DFT results

In2BP3 (space group No. 119) | PET-OMAD-S (machine-learned potential) | energy of formation: 0.0 eV/atom
Mg2Ga (space group P-62m) | HSE06 (remark: doubtful: it includes the strain energy of another functional's geometry) | energy of formation: -0.1 eV/atom; vs experiment: Mg2Ga (P-62c): formation enthalpy -27.2 kJ/mol (derived from measured fusion and liquid mixing enthalpies, fusion and mixing calorimetry)
TaWTiC3 (space group R3) | HSE06 | energy of formation: -0.1 eV/atom
KTlS (space group P3m1) | HSE06 (remark: doubtful: it includes the strain energy of another functional's geometry) | energy of formation: -0.8 eV/atom
LaCoC2 (space group No. 38) | PBEsol | energy of formation: -0.3 eV/atom
MoVW2 (space group No. 216) | PBEsol | energy of formation: -0.1 eV/atom
TlAsF4 (space group No. 5) | WC | energy of formation: -2.0 eV/atom
FeAuF6 (space group No. 148) | RPA@r2SCAN | energy of formation: -1.6 eV/atom
CsLiO2Cl (space group Cm) | WC (remark: doubtful: it includes the strain energy of another functional's geometry) | energy of formation: -1.2 eV/atom
Pt7Cu (space group No. 225) | LDA (remark: doubtful: it includes the strain energy of another functional's geometry) | energy of formation: -0.1 eV/atom
Cd3HgSb4As4 (space group No. 160) | HSE06 | energy of formation: 0.1 eV/atom
In2GaAlP4 (space group I-42m) | PBEsol | energy of formation: -0.3 eV/atom
Sc6AlSnC2 (space group No. 225) | PET-OMAD-S (machine-learned potential) | energy of formation: -0.8 eV/atom
La2AgAu (space group No. 166) | HSE06 | energy of formation: -0.4 eV/atom
Zr4Sc2C3 (space group No. 12) | optPBE-vdW | energy of formation: -0.7 eV/atom
ZrV3C2N2 (space group No. 47) | PBEsol | energy of formation: -0.9 eV/atom
Sc2HfN2 (space group R-3m) | RPA@r2SCAN | energy of formation: -1.6 eV/atom
Ge2Sn4Se5Te (space group No. 156) | MACE-MPA-0 (machine-learned potential) | energy of formation: -0.3 eV/atom
Hg3Te2F2 (space group No. 199) | WC (remark: doubtful: it includes the strain energy of another functional's geometry) | energy of formation: -0.7 eV/atom
Sn5C3Ge2 (space group No. 119) | PET-OMat-S (machine-learned potential) | energy of formation: 0.6 eV/atom
MgSc2O4 (space group No. 227) | BLYP | energy of formation: -3.6 eV/atom
Ta3TiV2C6 (space group No. 99) | OFR2 | energy of formation: -0.7 eV/atom
ScAs3Se6 (space group No. 160) | LDA (remark: doubtful: it includes the strain energy of another functional's geometry) | energy of formation: -0.5 eV/atom
MnCu2SnTe3Se (space group No. 8) | SevenNet-0 (machine-learned potential) | energy of formation: -0.2 eV/atom